[RPBE//r²SCAN+rVV10] Cu (111), bare, reaction C6H13S* + H2 → HexSH + H* at a full inhibitor layer of hexanethiol (bound by HexSH → C6H13S* + ½ H2; 6.1 per nm²), lateral cell area: 1.48 nm² (remark: r2SCAN+rVV10 missed its lab check on layers' densities and losses; a higher saddle may lie on the way): saddle-point energy relative to the isolated reactants = 1.61 eV, greatest barrier out of a local minimum on the reaction path = 0.77 eV
[LDA] rock salt Al0.75Sc0.25N with B on 2.08% of the cation sites, stress-free, one quasi-random Al35Sc12BN48 cell (remark: not checked against measurements): cell parameter a = 4.139 angstrom
[r2SCAN] interstitial Li impurity in hydrogenated silicon nitride dielectric (amorphous SiN:H, [H] = 20 at.%), charge: 0, configurational average over supercells (remark: the glass is a bond-switching model; charge or spin leaves the guest in some cells; the guest binds to a flaw of the glass in some cells): Li Bader charge, initial configuration of migration = 0.91 e, total magnetic moment in the initial state of migration = 1 μB, nearest-neighbor distance of Li in the initial state of migration = 2.01 angstrom, strain energy of the glass in the initial state of migration = 2.34 eV
[ωB97M-V//ωB97X-D3(BJ)] gaseous CH2NH2, name: aminomethyl radical (remark: the ion is at best metastable): C 2p component of the MO hosting the attached electron after geometry relaxation of the anion = 82 %, C 2s component of the MO hosting the attached electron after geometry relaxation of the anion = 8 %, H 1s component of the MO hosting the attached electron after geometry relaxation of the anion = 5 %, r.m.s. radius of the attached electron's orbital in the geometry-optimised anion = 1.5 angstrom
[harmonic transition-state theory on optB88-vdW//rev-vdW-DF2] F loss from TaNF4* to give TaNF3* and F* on the N-terminated (10-11) facet of epsilon-TaN (remark: the same calculation in rev-vdW-DF2 missed its lab check on barriers): log10 of the forward rate coefficient in s⁻¹ at 200 °C = 10.2, log10 of the forward rate coefficient in s⁻¹ at 300 °C = 10.7, log10 of the forward rate coefficient in s⁻¹ at 400 °C = 11.0, log10 of the reverse rate constant in s⁻¹ at 300 °C, per site at unit coverages = 1.0
[PBE0-D3(BJ)//ωB97X-D3(BJ)] gas-phase dissociative electron attachment e⁻ + Al(nPr)Cl → Al(nPr) + Cl⁻ (remark: not checked against measurements): 0 K thermochemical threshold energy = 0.30 eV
[transition-state theory on rev-vdW-DF2//r²SCAN+rVV10] amorphous HfO2 surface bearing 6.7 OH groups per nm², (cyclopentadienyl)trimethoxohafnium adsorbed, 1.19 nm² periodic slab, gas held at 10 Pa (remark: not checked against measurements; one patch of a glass that a learned potential made): log10 of the equilibrium fractional coverage of the molecular (non-dissociated) precursor state at 250 °C, ignoring its reactions = -0.3
[harmonic transition-state theory on RPBE//rev-vdW-DF2] surface reaction chd(ads) → cyclo[CH2CHCHCHCHCH](ads) + H(ads) on Ir(111), chd: 1,3-cyclohexadiene: log10 of the forward rate coefficient in s⁻¹ at 200 °C = 7.9, log10 of the forward rate coefficient in s⁻¹ at 300 °C = 8.8, log10 of the forward rate coefficient in s⁻¹ at 400 °C = 9.4, log10 of the reverse rate constant in s⁻¹ at 300 °C, per site at unit coverages = 4.6, log10 of the reaction probability per incident gas molecule at 300 °C = -3.1
[r2SCAN] Rb4Au7Sn2 in R-3m: a (hexagonal axes) = 6.853 angstrom, lattice parameter c (hexagonal setting) = 29.185 angstrom
[one-shot HSE06 on r²SCAN+rVV10 orbitals and geometries] isolated slab with 8 metal-atom layers built from bulk ferroelectric Pca21 ZrO2 in the (011) orientation, c-axis polarization, per 38 Å² cell: 1 extra F⁻ on the positive side, 1 F in place of O on the negative side (remark: not checked against measurements; rough, as the bare film leaves this phase): energy change ΔE on adding charges to the faces of the bare film by uptake of HF and loss of H2O (per pair, negative when favoured) = -1.667 eV
[LAK on r²SCAN geometries] a-In-Ga-O (cation ratio In:Ga = 1:2), O atom (bonded to 1 In and 2 Ga; 2.83 Å from the defect) at an O vacancy holding two H (charge 0; as two H on metals; the missing O was bonded to 1 In and 2 Ga; nearest metals Ga at 1.9 Å, In at 2.4 Å, In at 3.1 Å, Ga at 3.3 Å and Ga at 3.4 Å) (remark: such values missed their lab check; a learned potential made the glass; includes a lasting rearrangement of the glass): ¹⁷O quadrupolar coupling constant C_Q = 5.59 MHz
[RPBE//rev-vdW-DF2] N2* -> 2 N* on Al-terminated RuAl(100) (remark: the reactant is unbound in this method, so this means little): barrier height from the adsorbed reactant to the transition state = 1.09 eV
[r2SCAN] amorphous oxide with a metal composition of In:Ga:Zn = 10:1:1, Zn atom (neighbours O at 2.01, 2.01, 2.02, 2.13 and 2.43 Å; nearest metal Ga at 3.01 Å; 2.42 Å from the defect) at interstitial H (charge +1; as a hydroxyl; nearest metals Zn at 2.4 Å, In at 2.6 Å, Ga at 2.6 Å, In at 2.7 Å and In at 2.8 Å) (remark: such values missed their lab check; a learned potential made the glass): ⁶⁷Zn quadrupolar coupling constant C_Q = 13.0 MHz, ηQ = 0.68
[r²SCAN on r²SCAN+rVV10 geometries] clean NiSi(010) (Pnma setting, b the shortest axis), C atom (bonded to H, 2 C and Pt) of intact adsorbed Pt(MeCp)Me3, adsorption density 0.89 nm⁻² (remark: the thin slab distorts; the surface is metastable, as it has a lower form; partly dissociated, with a bond stretched by over 18%; at best metastable, as a reacted form is lower): net Bader charge of the carbon atom in the ground state = -0.27 e, C Bader charge (core-hole state, incl. hole charge) = -1.23 e, extra electrons in the adsorbate's Bader volumes with the core hole relative to the ground state (overestimate of charge transfer) = 0.69
[RPBE//rev-vdW-DF2] elementary step TiF3* → TiF2* + F* on the Al-terminated (110) surface of γ-TiAl (remark: this method puts whole depositions too far uphill; may include the slab's own magnetism): ΔE_rxn (species adsorbed separately) = 0.46 eV
[rev-vdW-DF2] sublimation Os2(C5HF6N2)2(CO)6(s) → Os2(C5HF6N2)2(CO)6(g) (C5HF6N2 has SMILES FC(F)(F)c1cc(C(F)(F)F)[n-]n1), P-421m phase, molecular solid, 2 formula units in each primitive cell (remark: this method missed its lab check on differences between like compounds; probably too high, as the crystal has no thermal expansion or disorder): molar entropy of sublimation at T = 298 K and p = 1 bar = 254 J/(mol K)
[r²SCAN molecular dynamics] H-passivated Ge(111) (one H per top-layer Ge), recoil ejection of GeH from the surface, T = 0 K, supercell area 1.25 nm², one trajectory following a 7.214 eV outward normal recoil of the whole GeH species, with its Ge atom 1.55 Å deeper than the topmost atom and 3 Ge–Ge bonds to the surface: Ek of GeH normal to the surface (t = 167.96 fs) = 0.57 eV
[r²SCAN+rVV10//rev-vdW-DF2] reaction C2* → 2 C* on Si-terminated C54-TiSi2(111) (remark: the same calculation in rev-vdW-DF2 missed its lab check): barrier height from the adsorbed reactant to the transition state = 1.04 eV
[r²SCAN on HSE06 geometries] rutile GeO2 in P4_2/mnm, Al dopant on a Ge site, charge 0, spin 1/2, about Cs symmetry, nucleus: O with 3 Ge at 1.86 to 1.92 Å, 2.65 Å from the atom with the most spin, mean of 2 alike: ¹⁷O quadrupole coupling constant = 7.26 MHz, N↑ − N↓ in the atom's Voronoi cell = 0.027 electrons
[r²SCAN + Boltzmann transport with a constant relaxation time] MgAg2In in Fm-3m, r2SCAN structure (remark: this method missed its lab check on Hall coefficients for a constant mean free path; the lattice has imaginary phonons at 295 K in one or more functionals): low-field Hall coefficient R0 at T = 295 K = 1.56 ×10⁻¹⁰ m³/C
[a collision-limit estimate on PBE0-D3(BJ)] gas-phase reaction Ru(CO)4(PH3) → Ru(CO)4 + PH3 (remark: not checked against measurements): upper-limit estimate of log10(k∞ / s⁻¹) at T = 200 °C = 3.1, upper-limit estimate of log10(k∞ / s⁻¹) at T = 300 °C = 5.7, upper-limit estimate of log10(k∞ / s⁻¹) at T = 400 °C = 7.4
[HSE06-D3(BJ)//r²SCAN+rVV10] β-Si3N4(0001) with NH2 and NH coverages of 6.0 and 6.0 nm⁻², etch step (*N)2(*NH)Si(CH3) + HF(g) + H2O(g) → (*N)2(*NH)SiF + CH4(g) + H2O(g) (HF replacing CH3, with H2O as the proton's relay), periodic slab with a lateral area of 1.50 nm²: computed energy gap Eg of the thin slab with its surface states prior to the reaction = 4.18 eV, vacuum-aligned HOMO level of the starting slab = -4.92 eV, E_LUMO − E_vac of the slab before reaction = -0.74 eV, computed Eg (thin slab with surface states, after the step, any gaseous product desorbed) = 4.36 eV, highest occupied energy level of the slab relative to vacuum after the reaction step and removal of any gaseous product = -5.14 eV, position of the slab's lowest empty electronic level after the step and loss of any gaseous product (vacuum level set to zero) = -0.77 eV
[LAK on r²SCAN geometries] amorphous In-Zn oxide (In:Zn = 1:3), In atom (bonded to 5 O at 2.06 to 2.16 Å), defect-free, quenched sample 4 (remark: such values missed their lab check, which had only other elements; a learned potential made the glass): ¹¹⁵In C_Q = 249 MHz
[r²SCAN+rVV10] Na_Mo in free-standing monolayer 2H-MoS2 (remark: such values missed their lab check): (+1/0) thermodynamic transition level above the valence band edge = 0.04 eV, (+1/0) thermodynamic transition level below the conduction band edge = 1.73 eV, ε(+1/0) − E_vac = -6.12 eV, (0/-1) thermodynamic transition level above the valence band edge = 0.91 eV, (0/-1) thermodynamic transition level below the conduction band edge = 0.86 eV, ε(0/-1) − E_vac = -5.25 eV
[transition-state theory on optB88-vdW//r²SCAN+rVV10] bare TiN(100), reaction C4H9S* + H2 → BuSH + H* at a full inhibitor layer of butanethiol (bound by BuSH → C4H9S* + ½ H2; 5.6 per nm²), 1.78 nm² cell, gas at 10 Pa (remark: r2SCAN+rVV10 missed its lab check on layers' densities and losses; a higher saddle may lie on the way; an unconfirmed saddle; with estimated vibrations): log10 of the backward rate constant (s⁻¹) at 250 °C = 12.7, log10 of the reactive uptake coefficient at 250 °C = -11.4
[r2SCAN] α-quartz SiO2, P dopant on an O site, μ_tot(q = +2) = 1 μB, μ_tot(q = +1) = 2 μB, q = +2 in a metastable atomic configuration (remark: it has rearranged away from the named sites; the spin is unsure; a lower electronic state was found; one vibration describes it poorly; such barriers missed their lab check, and real ones can be far lower): classical hole trapping barrier from configuration-coordinate potential energy curves, defect charge +1 before capture = 0.45 eV
[HSE06 on r²SCAN geometries] a-Ga-Zn-O (cation ratio Ga:Zn = 5:1), Ga atom (bonded to 5 O; to 4 O without the defect; 2.41 Å from the defect) at interstitial H (charge -1; as a hydroxyl; nearest metals Ga at 2.3 Å, Ga at 2.4 Å, Ga at 2.4 Å, Ga at 2.9 Å and Ga at 3.0 Å) (remark: such values missed their lab check; a learned potential made the glass; metals trap two of the electrons, and in HSE06 such forms are almost never as stable as charge +1): ⁷¹Ga C_Q = 9.5 MHz
[r²SCAN with half a core hole] amorphous In-Ga-Zn oxide (In:Ga:Zn = 1:3:2), O atom (neighbours Ga at 1.85 Å (which has 4 O), Ga at 1.85 Å (4 O), Zn at 2.06 Å (4 O)), defect-free, quenched sample 4, 1 eV broadening, energy scale calibrated to ZnO's measured peak (remark: such values missed their lab check; a learned potential made the glass): leading-edge position of the O K-edge XAS at σ_abs = 0.25 Mb = 532.39 eV, normalized first moment of the O K-edge XAS spectrum over 528–548 eV = 539.02 eV, energy of the 1st of 3 peaks in the oxygen K-edge X-ray absorption spectrum = 534.3 eV, E_peak (O K-edge XAS, 2nd of 3 peaks) = 537.2 eV, O K-edge photoabsorption peak location (no. 3 of 3) = 543.8 eV
[ωB97M-V//r²SCAN+rVV10] Si(111), with one H on each top Si atom, etch step (*Si)SiBr3 → *SiBr + SiBr2(g) (SiBr2 leaving), 1.15 nm² cell (remark: not checked against measurements): reaction energy excluding product desorption = 1.30 eV
[r2SCAN] underdense amorphous InGaZnO4 of density 5.24 g/cm³, O atom (bonded to 2 In and 1 Zn; 3.98 Å from the defect) at an O vacancy holding one H (charge +1; as H on metal; the missing O was bonded to 2 Ga and 1 Zn; nearest metals Ga at 1.7 Å, Ga at 1.8 Å, Zn at 3.4 Å, Ga at 3.9 Å and In at 3.9 Å) (remark: not checked against measurements; a learned potential made the glass; without the cell's charged background, about 0.2 eV higher per unit of positive charge; with the core hole its sign may differ): ΔEB(O 1s, initial state) with respect to the pristine-film O average = -0.22 eV, O 1s binding energy shift in the initial-state approximation, relative to the same atom without the defect = 0.00 eV
[PBEsol] Ruddlesden-Popper Sr2TiO4 with Ti-site Hf substitution (x = 2/4 per formula unit), most stable ordering identified (P21/c), optimized at zero stress (remark: not checked against measurements): computed band gap = 2.66 eV
[ωB97M-V without VV10//ωB97X-D3(BJ)] gaseous GeCl3(SMe), name: trichloro(methanethiolato)germane (remark: not checked against measurements): mean static electronic polarizability ⟨α⟩ = 15.6 Å^3